- NH2/H-terminated GaN(10-10), with one NH2 per surface Ga and one H per surface N, reaction N-GaMe2* + NH3 → N-GaMe(NH2)* + CH4 (co-reactant's ligand exchange; following N-H* + GaMe3 → N-GaMe2* + CH4; the grafted Ga is bonded to one N and one NH2 of the surface), 0.99 nm² simulation cell: transition-state theory on ωB97M-V//r2SCAN+rVV10 (remark: r2SCAN+rVV10 missed its lab check on barriers) log10 k (s⁻¹) for barrier crossing from the adsorbed state, 300 °C -5.0, log10 k (s⁻¹) for barrier crossing from the adsorbed state, 400 °C -2.3
- Li adatom on free-standing monolayer 2H-WS2: rev-vdW-DF2 (remark: depends on the cell's size; not checked against measurements) binding energy of the free neutral atom to the sheet (positive if bound) 1.45 eV
- amorphous HfO2 film on a monolayer of WS2, Hf atom (bonded to 7 O at 2.03 to 2.30 Å; 2.3 Å into the amorphous HfO2 from the interface) in a stack: HSE06 on HSE06+D3(BJ) geometries (remark: one small model of the interface) IAO partial charge on Hf in the ground state 1.57 e
- 1 ML H(fcc)/Ru(0001), F atom (in C4HF6; bonded to C; F-C 1.31 Å; one of 2 alike) of reacted hexafluorobutadiene (turned into C4HF6 (with H from the slab, on Ru)), θ = 0.99 nm⁻²: PBEsol ΔSCF on r2SCAN+rVV10 geometries (remark: not checked against measurements; other products may be lower) core-level shift (CLS) of F 1s, after addition of the surface's pre-adsorption work function, with respect to F bonded to C and 1.31 Å from its heavy neighbour in the free C4F6 molecule -2.12 eV
- beta-Si3N4 (space group P63/m), Mg on Si's site next to a vacancy of N, on the N site with 3 Si neighbours at a mean 1.73 Å, net spin 0 μB at charge -1 and 1 μB at charge -2: r2SCAN (remark: such values missed their lab check) FWHM at 0 K of the luminescence from hole capture by a centre of charge -2 0.53 eV
- gas-phase dissociation Cu(OH)(dmap)⁻ (rearranged) → Cu(OH)⁻ + dmap, dmap: 1-dimethylamino-2-propoxo: ωB97M-V//ωB97X-D3(BJ) (remark: not checked against measurements; the double hybrid and the other functionals disagree) dissociation energy (T = 0 K) 4.14 eV
- reaction cyclo[CH2CHCHCHCHCH]* → C6H6* + H* on N/Ti-terminated TiN(100): r2SCAN+rVV10//rev-vdW-DF2 (remark: not checked against measurements) energy of reaction with all species adsorbed separately 0.26 eV
- amorphous In-Ga-Zn-O (In:Ga:Zn = 4:1:1), H atom (neighbours In at 1.89 Å (which has 5 O), Zn at 2.01 Å (4 O), In at 2.04 Å (5 O); nearest O at 2.52 and 2.55 Å) at interstitial H (charge -1; as H on metal; nearest metals In at 1.9 Å, Zn at 2.0 Å, In at 2.0 Å, Ga at 3.2 Å and In at 3.5 Å): r2SCAN (remark: such values missed their lab check, which had only other elements; a learned potential made the glass; usually not the lowest form at this charge) electric quadrupole coupling constant C_Q of the ²H nucleus 0.028 MHz, EFG tensor asymmetry 0.83
- BCl3 on the fully Si–CH3 terminated Si(111) surface, associative (non-dissociative) adsorption at 0.87 nm⁻²: rev-vdW-DF2//r2SCAN+rVV10 (remark: not checked against measurements) adsorption energy, defined as E(adsorbate/surface) − E(surface) − E(free adsorbate) -0.27 eV
- intermediate in the aqueous cleavage of the Si-N bond of Si(NH2)2F-NHSiH3 (a cluster model of silicon nitride) by OH⁻, no further explicit waters, etchant at 1 mol/L, associative path; at this point: adduct: ωB97M-V/SMD//B3LYP-D4 Wiberg bond order (WBO) of the silicon–nitrogen bond to the leaving group 0.68, central Si atomic charge (IAO) 1.77 e, IAO charge on the leaving N -1.19 e, Si-O Wiberg bond order (new bond) 0.55
- wurtzite-type AlN with scandium substituted on 8.33% of the cation sites, (0001)-oriented film at -1% biaxial strain, single Al44Sc4N48 special quasirandom structure: r2SCAN (remark: not checked against measurements) static dielectric constant in the c-plane, strain-clamped 8.06, ε∥(0) for E ∥ c at fixed strain 9.73
- amorphous In-Ga-Zn-O (In:Ga:Zn = 2:1:2), Ga atom (bonded to 5 O at 1.90 to 1.95 Å), quenched structure 3, no defects: r2SCAN (remark: such values missed their lab check; a learned potential made the glass) ⁷¹Ga quadrupole coupling constant (C_Q) 19.0 MHz, EFG tensor asymmetry 0.04
- AsGa (space group F-43m), (111) equi-biaxial tensile straining with free Poisson relaxation perpendicular to the plane: r2SCAN εzz at εxx = εyy = 12% -4.1 %, εzz at εxx = εyy = 14% -4.8 %, εzz at εxx = εyy = 16% -5.3 %, εzz at εxx = εyy = 18% -5.8 %, εzz at εxx = εyy = 20% -6.3 %, εzz at εxx = εyy = 22% -6.7 %
- thermal ALD of Ir on Ir(211) from IrF6, then H2, doses: 10 Pa for 2 s then 100 Pa for 10 s, with 5 s purges: a mean-field microkinetic model on rev-vdW-DF2 (worse than guessing on published processes) (remark: this model missed its lab check; every site acts as a step edge in the model; by-products leave only because the model's crowding weakens their binding; self-limited growth; may be a numerical spike) net Ir GPC at 100 °C 0.21 atoms/nm²
- the reaction CH2CHCHC* → CHCHCHC* + H* on Al-terminated Al3Ti(110): optB88-vdW//rev-vdW-DF2 (remark: the same calculation in rev-vdW-DF2 missed its lab check) activation barrier relative to the adsorbed reactant 1.38 eV
- interstitial Mo in a-SiN:H with 20 at.% H, in charge state +1, mean value across supercells: PBEsol on r2SCAN geometries (remark: not checked against measurements; the glass is a bond-switching model; a lower path may be missing; an electronic state is unsure; a saddle is unconfirmed) energy barrier to migrate 10 Å from the most stable site 2.84 eV
- vacuum-separated ZrO2 (-101) slab containing 16 cation layers and constructed from the monoclinic structure (space group P21/c), unpassivated: r2SCAN+rVV10 (remark: not checked against measurements) mean cation–anion bond length in cation layer 1 (numbered from the surface, average of the two faces) 2.045 Å, mean cation–anion bond length in cation layer 2 (numbered from the surface, average of the two faces) 2.140 Å, mean cation–anion bond length in cation layer 3 (numbered from the surface, average of the two faces) 2.162 Å, mean cation–anion bond length in cation layer 4 (numbered from the surface, average of the two faces) 2.142 Å, mean cation–anion bond length in cation layer 5 (numbered from the surface, average of the two faces) 2.143 Å, mean cation–anion bond length in cation layer 6 (numbered from the surface, average of the two faces) 2.144 Å
- H_i in low-density a-InGaZnO4 (ρ = 4.75 g/cm³): HSE06 (remark: a learned potential made the glass; the activation energy is too high, to judge by measurements) standard deviation among samples of the long-range migration barrier measured from the deepest site, charge +1 0.21 eV
- the gas-phase dissociative electron attachment e⁻ + Al(SiH3)Cl → AlCl + SiH3⁻: r2SCAN-D4//ωB97X-D3(BJ) (remark: not checked against measurements) 0 K thermochemical threshold energy -0.07 eV
- second transition state in the aqueous cleavage of the Si-O bond of SiH(OSiH3)2-OSiH3 (a cluster model of hydrogen silsesquioxane) by water, 3 further explicit waters, in pure water, associative path; at this point: H transfer: ωB97M-V/SMD//B3LYP-D4 Wiberg bond order (WBO) of the silicon–oxygen bond to the leaving group 0.54, central Si atomic charge (IAO) 1.63 e, IAO charge on the leaving O -1.01 e
- gaseous ZnCl(OMe), name: chloro(methoxo)zinc: r2SCAN-D4//ωB97X-D3(BJ) (remark: not checked against measurements) VIE 9.73 eV, adiabatic ionization energy 9.53 eV, adiabatic electron affinity Eea 0.88 eV, VDE of the anion 2.23 eV
- amorphous In-Ga-Zn-O (In:Ga:Zn = 3:1:2), O atom (bonded to 1 In and 3 Zn; 3.25 Å from the defect) at interstitial H (charge -1; as a hydroxyl; nearest metals Ga at 2.3 Å, In at 2.7 Å, In at 2.7 Å, Zn at 3.1 Å and In at 3.2 Å): r2SCAN (remark: not checked against measurements; a learned potential made the glass; metals trap two of the electrons, and in HSE06 such forms are almost never as stable as charge +1; includes a lasting rearrangement of the glass; without the cell's charged background, about 0.2 eV higher per unit of positive charge; with the core hole its sign may differ) initial-state oxygen 1s core-electron binding energy minus its mean value in the film without defects 0.03 eV, defect-induced initial-state shift in the O 1s binding energy of the same atom -0.33 eV
- wurtzite OZn (space group P6_3mc), antimony on the zinc site (Sb(Zn)), N_defect = 1e20 cm^-3, charge state +1, free-carrier scattering omitted: r2SCAN + T-matrix and Boltzmann transport (remark: this method missed its lab check on dopants that give free carriers; the defect's scattering is probably a little low; the longest shear waves are probably too slow) mode-averaged phonon-defect scattering rate at ν = 0.5 THz 0.64 ns⁻¹, mode-averaged phonon-defect scattering rate at ν = 1 THz 16 ns⁻¹
- polar orthorhombic (space group No. 29) ZrO2 co-substituted with Y (6.25% of cation sites) and Ge (3.12% of cation sites) plus compensating O-site vacancies (1.56% of O sites), zero pressure, one Zr29Y2GeO63 SQS: PBEsol (remark: not checked against measurements) mean electronic dielectric constant 5.39
- C-type Dy2O3, lithium interstitial defect (Li(i)): DD-RSH-CAM (remark: this charge state isn't settled) r_min(Li–O), charge state q = -1 1.80 Å
- zinc blende AlN with La on 8.33% of the cation sites, stress-free, one quasi-random Al44La4N48 cell: HSE06 on r2SCAN+rVV10 geometries (remark: not checked against measurements) total energy difference with respect to the wurtzite phase 48.9 meV per formula unit
- polar orthorhombic HfO2 (space group Pca2_1) with 6.25% of the cations replaced by La and 3.12% by Mo, zero stress, single Hf29La2MoO64 SQS, single domain, axis 1 ∥ long axis, axis 3 ∥ P (fluorite reference): HSE06 (remark: not checked against measurements) second-order elastic constant C44 86 GPa, second-order elastic constant C55 63 GPa, second-order elastic constant C66 105 GPa
- non-crystalline SiO2 with 4.1 surface OH groups per square nanometer, reaction OH* + EtSH → SEt* + H2O (EtSH = ethanethiol), 1.45 nm² periodic slab model: HSE06-D3(BJ)//r2SCAN+rVV10 (remark: not checked against measurements; one patch of a glass that a learned potential made; the slab has a lower form) ΔE, separated reactants → adsorbed products 0.33 eV, reaction energy to the fully separated products, referenced to the separated reactants 0.39 eV, energy of desorption of the volatile product 0.06 eV
- gas-phase reaction Fe(C4H6)(CO)3 → Fe(C4H6)(CO)2 + CO, C4H6: butadiene: a collision-limit estimate on ωB97M-V//PBE0-D3(BJ) (remark: not checked against measurements; unsure, as CCSD(T) disagrees; a ground state's spin is unsure) upper bound on log10(k∞/s⁻¹) at 200 °C 3.0, upper bound on log10(k∞/s⁻¹) at 300 °C 5.8, upper bound on log10(k∞/s⁻¹) at 400 °C 7.9
- Mo(110) surface with a 1/2 ML (2×1) oxygen overlayer in threefold sites, C atom (bonded to H and 2 C; one of 2 alike) of intact adsorbed thiophene, θ = 0.89 nm⁻²: r2SCAN ΔSCF on r2SCAN+rVV10 geometries (remark: not checked against measurements) core-level C 1s binding-energy shift (relative to C bonded to H and 2 C in gaseous thiophene, after adding the adsorbate-free surface's work function) -0.86 eV, initial-state part of the C 1s shift (relative to C bonded to H and 2 C in gaseous thiophene, after adding the adsorbate-free surface's work function) 1.30 eV, final-state (screening) part of the C 1s shift (relative to C bonded to H and 2 C in gaseous thiophene, after adding the adsorbate-free surface's work function) -2.16 eV
- Mo/1H-MoSe2 monolayer with one upper-face Se monovacancy (one Mo atom, no substrate), at the energy maximum along the penetration reaction coordinate: r2SCAN+rVV10 (remark: the top is a crossing of two electronic states) structural deformation energy of the sheet 2.07 eV
- the (33-61) twin boundary in WC-type WC: r2SCAN + Landauer transport (remark: this method missed its lab check on pure metals' clean boundaries) areal resistance 10.5 fΩ m², mean electron reflectance 73.9 %, Landauer G/A 0.07057 ×10¹⁵ S/m²